r2SCAN+D3(BJ) gives Pd$_3$TiZn$_2$ (P4/mmm) a DOS near E$_F$ (about ±0.4 eV) of 0.401 states/eV per atom, a near-E$_F$ spin polarization of 19.63 % and a highest spin moment of any atom of 0.678 μB.

HSE06 predicts that ordered Ba$_2$In$_{0.5}$Ga$_{2.5}$Si (Imm2) has a DOS near E$_F$ (about ±0.4 eV) of 0.391 states/eV per atom.

r2SCAN gives IrRhVZn (Imm2) a DOS near E$_F$ (about ±0.4 eV) of 0.499 states/eV per atom and a maximum phonon frequency at Γ (simulation cell) of 248.7 cm-1.

rVV10 predicts that Ge$_3$In$_2$S$_6$ (R3m) has a DOS near E$_F$ (about ±0.4 eV) of 0.204 states/eV per atom, a Hill shear modulus of 18.68 GPa, a polycrystalline Young's modulus (Hill) of 48.48 GPa, a C$_{11}$ of 91.55 GPa, a C$_{12}$ of 38.48 GPa and a C$_{13}$ of 24.86 GPa.

PBEsol predicts that CN$_5$Nb$_6$ (P-6m2) has a DOS near E$_F$ (about ±0.4 eV) of 0.291 states/eV per atom, a Hill shear modulus of 204.6 GPa, a polycrystalline Young's modulus (Hill) of 508.1 GPa, a C$_{11}$ of 567.7 GPa, a C$_{12}$ of 230.6 GPa and a C$_{13}$ of 140.2 GPa.

LDA predicts that Si$_2$YZn$_2$ (P4/mmm) has a DOS near E$_F$ (about ±0.4 eV) of 0.323 states/eV per atom and a maximum phonon frequency at Γ (simulation cell) of 482.0 cm-1.

rev-vdW-DF2 gives Hf6Al3CN2 (C2/m) a DOS near E$_F$ (about ±0.4 eV) of 0.319 states/eV per atom.

r2SCAN predicts that Sn2Ge4Si3C3 (Cm) has a DOS near E$_F$ (about ±0.4 eV) of 0.146 states/eV per atom, a maximum phonon frequency at Γ (simulation cell) of 614.0 cm-1 and a mixing energy relative to Ge$_2$SiC and Sn$_2$SiC in the P3m1 structure of 12.11 meV/atom.

LDA gives CaIn4BiSb (Cm) a DOS near E$_F$ (about ±0.4 eV) of 0.465 states/eV per atom.

rVV10 gives CrNi$_2$S$_4$ (I-42m) a DOS near E$_F$ (about ±0.4 eV) of 0.815 states/eV per atom and a maximum phonon frequency at Γ (simulation cell) of 467.5 cm-1.

rSCAN predicts that AlPtRuTi (I-4m2) has a DOS near E$_F$ (about ±0.4 eV) of 0.304 states/eV per atom.

HSE06 predicts that CoGa$_5$LaNi (Imm2) has a DOS near E$_F$ (about ±0.4 eV) of 0.300 states/eV per atom.